We ran DFT-HSE06 on Na substituting for Ca in Ba3Sr3Ca (P63/m) (16.7% Na) and found that its density of states within about 0.4 eV of the Fermi level is 1.214 states/eV per atom. When a neutral Np vacancy in NpH3 (P-3m1) (48-atom cell, H-rich) is calculated with DFT-PBEsol, the formation energy is 1.27 eV. We ran r2SCAN+SOC on the (110) surface of CuZnBi (F-43m, #216) (slab thickness = 4.4 Å) (remark: doubtful) and found that its density of states within about 0.2 eV of the Fermi level is 0.180 states/eV per atom. We ran DFT-r2SCAN on Li2In4Bi2SeS3 (C2, #5) and found that its shear modulus (Hill average) is 15.75 GPa, its Young's modulus (Hill average) is 41.22 GPa, its energy of mixing from LiIn2BiSe2 and LiIn2BiS2 in the I-4m2 structure is 0.463 meV/atom, its Poisson's ratio (Hill average) is 0.309, its longitudinal speed of sound in a polycrystal is 3.285 km/s and its transverse speed of sound in a polycrystal is 1.729 km/s. When a Cu substitutional on Cd (Cu(Cd)) (site 3 of 3) in Cd3Ga2HfO8 (P1, #1) (1/6 substitution) is calculated with SevenNet-l3i5+D3(BJ) (machine-learned potential), the substitution energy is 1.40 eV. We ran r2SCAN+rVV10 on the (010) surface of Ni3Sb2As2 (P2_1/c, #14) (slab thickness = 6.4 Å) and found that its density of states within about 0.2 eV of the Fermi level is 0.942 states/eV per atom. When a neutral Rh vacancy defect (Vac(Rh)) (site 2 of 4) in Ca2ScRh7P3 (I-4m2, #119) (periodic cell with 26 atoms) is calculated with DFT-PBEsol, the density of states within about 0.4 eV of the Fermi level is 0.617 states/eV per atom. When Sc3Rh4Cu (R-3m, #166) is calculated with PET-OMat-S (machine-learned potential), the shear modulus (Hill average) is 46.82 GPa, the Young's modulus (Hill average) is 126.2 GPa, the elastic constant C11 is 213.1 GPa, the elastic constant C12 is 111.9 GPa, the elastic constant C13 is 93.50 GPa and the elastic constant C33 is 223.8 GPa. When Pu2Pd2In (P4/mbm, #127) is calculated with DFT (LDA) (remark: not the ground state), the net magnetic moment is 2.15 μB/atom. We ran DFT-PBEsol on SrCaMnO4 (I4mm, #107) and found that its largest spin moment on one atom is 2.322 μB. We ran DFT-PBEsol on K2Rh2Se3S (Cm) and found that its hole mass (harmonic mean over directions) is 1.289 m_e, its shear modulus (Hill average) is 31.98 GPa, its Young's modulus (Hill average) is 81.69 GPa, its highest zone-centre vibration of the computed cell is 297.1 cm⁻¹, its energy of mixing from KRhSe2 and KRhS2 in the P-3m1 structure is 7.878 meV/atom and its Poisson's ratio (Hill average) is 0.277. When ScBr2I (C2/m, #12) is calculated with r2SCAN+D3(BJ)-ATM+SOC (remark: doubtful: it includes the strain energy of another functional's geometry), the formation energy is -2.01 eV/atom.